Simulation summary

## reaction Ru(tmm)(CO)3* → Ru(CO)3* + tmm* on Ru(0001) precovered with 5.0 O per nm², 1.59 nm² cell, tmm: trimethylenemethane
r2SCAN+rVV10//rev-vdW-DF2 results
remark: the same calculation in rev-vdW-DF2 missed its lab check on clean surfaces' barriers; DFT didn't follow the whole path
transition-state energy relative to the adsorbed reactant: 0.57 eV
transition-state energy referenced to the vapour-phase reactant: -2.52 eV

## CH3OH(ads) → CH3(ads) + OH(ads) on Mo(110)
RPBE//rev-vdW-DF2 results
remark: a lower path, on which other bonds change too, may exist
transition-state energy relative to the adsorbed reactant: 1.25 eV
transition-state energy referenced to the vapour-phase reactant: 0.98 eV